DFT results

Crystal; Symmetry; Case; Functional; Remark; Mean electron effective mass [m_e]; expt.
GeF4; I4/mmm, tetragonal; under 2 GPa pressure; optB88-vdW; -; 0.63; -
α-quartz SiO2; P3_221, trigonal; biaxial ε_∥ = -0.5%, (0001) plane; GGA-PBE; -; 0.73; SiO2 (amorphous): electron mass = 0.5 m_e (film, tunnelling effective mass, thermally grown thin oxide, Fowler-Nordheim tunnelling)
InB2N3; Amm2; -; DFT-LDA; -; 0.44; -
ordered Zr0.75Ti0.25O2; Pmm2, orthorhombic; -; rSCAN; doubtful; 2.73; -
Ti2SrPbO6; I-42m, tetragonal; -; GGA-PBE; doubtful; 0.66; -
CsCu2Br3; Cmcm; -1% uniaxial strain along [010]; GLLB-SC; -; 0.40; -
ordered AlTa0.5Nb0.5O4; Cm, monoclinic; biaxial ε_∥ = +2.4%, (001) plane; GGA-PBE; -; 1.59; -
SnTiCa2O6; Pmm2, orthorhombic; under 4 GPa pressure; GGA-PBE; doubtful; 1.13; -
SnGeO4; P21/c; -0.5% biaxial strain in the (001) plane; GGA-PBE; -; 0.18; -
cubic double perovskite WNiSr2O6; -; ε_biax = -2.4% in the (111) plane, all other strains zero; GGA-PBEsol; doubtful; 0.63; -
BiKNa2F6; Fm-3m, cubic; -; GGA-PBE; -; 1.43; -
Ga2CdO4; R3m, rhombohedral; +1.5% shear deformation between [1-100] and [0001]; GGA-PBEsol; -; 0.21; -